Computed values

crystal & space group & observed & theory & non-SOC r2SCAN band gap [eV] \\
\hline
TaIrSe4 & Cm & - & DFT-r2SCAN & 0.55 \\
Be2Sn2AsP3 & C2 & - & DFT-r2SCAN & 1.07 \\
Cs2PoI4 & I4/mmm & - & DFT-r2SCAN & 1.74 \\
Ag2CuBr3 & P3m1 & - & DFT-r2SCAN & 0.72 \\
TlGaOS & Pca2_1 & - & DFT-r2SCAN & 1.71 \\
BaCrO4 & Pnma & band gap 2.6 eV & DFT-r2SCAN & 3.24 \\
MgAlF5 & P2_12_12_1 & - & DFT-r2SCAN & 8.33 \\
Ac2O2Te & I4/mmm & - & DFT-r2SCAN & 2.65 \\